Calculated properties

Compound; System; Theory; Remark; Result
substrate-free HfO₂ film 6 cation layers thick, cut parallel to the (001) plane of the monoclinic P21/c crystal; bare 2×1 slab; r2SCAN+rVV10; "the same calculation in HSE06 missed its lab check; the k-mesh can miss a band edge"; ionisation energy (from the bulk band edge, mean of both faces) 7.78 eV
Pca2_1 Hf₀.₅Zr₀.₅O₂ (111) slab in vacuum (5 cation layers); polar axis c, Hf and Zr in alternate planes, in-plane lattice relaxed, with areas as cut, with 1 × (OH⁻ added on the positive face and H⁺ added on the negative face) per 45 Å² cell; r2SCAN+rVV10; "not checked against measurements; sensitive to the arrangement of H; the k-mesh can miss a band edge"; "ionisation energy (polarization's positive face) 6.51 eV; ionisation energy (polarization's negative face) 6.40 eV; electron affinity (polarization's positive face) 2.10 eV; electron affinity (polarization's negative face) 1.99 eV; calculated band gap (counting any surface states) 4.4 eV"
substrate-free ZrO₂ film 8 cation layers thick, cut parallel to the (110) plane of the monoclinic P21/c crystal; 1 O replaced by 2 Cl apiece on each surface per 39 Å² cell; r2SCAN+rVV10; "the same calculation in HSE06 missed its lab check; the k-mesh can miss a band edge"; ionisation energy (from the bulk band edge, mean of both faces) 8.80 eV
free-standing (0001) film of 8 cation layers cut from layered hexagonal (P63/mmc) AlN; orientation given in the axes of a 3.3 × 3.3 × 4.1 Å cell, both faces clean; r2SCAN+rVV10; "the same calculation in HSE06 missed its lab check; the k-mesh can miss a band edge"; ionisation energy (from the bulk band edge, mean of both faces) 5.03 eV
substrate-free alpha-Al₂O₃ film (R-3c corundum) with (01-12) orientation and 14 layers of cations; orientation given in the axes of a 4.8 × 4.8 × 13.0 Å cell, both faces clean; one-shot HSE06 on r2SCAN+rVV10 orbitals and geometries; "this method missed its lab check; the k-mesh can miss a band edge"; ionisation energy (from the bulk band edge, mean of both faces) 8.13 eV
free-standing (0001) film of 4 cation layers cut from hexagonal (P-3m1) La2O3; orientation given in the axes of a 3.9 × 3.9 × 6.1 Å cell, both faces clean; r2SCAN+rVV10; "not checked against measurements; the k-mesh can miss a band edge"; "ionisation energy (mean of both faces) 5.76 eV; electron affinity (mean of both faces) 1.27 eV; calculated band gap (counting any surface states) 4.5 eV"